Calculations on a Ga dangling bond (backed by three N) near the interface of SiO2 on the polar faces of GaN (0.7 Å into the GaN from interface 1, the Ga face, (0001), of GaN against SiO2, total charge 0, reaction: Ga• + H2 → Ga-H + H) with hybrid DFT (HSE06) (remark: one path at one site in one model; the released atom ends up bonded, not free; more than one step, with one saddle converged; not checked against measurements) yield a reverse barrier of 0.58 eV.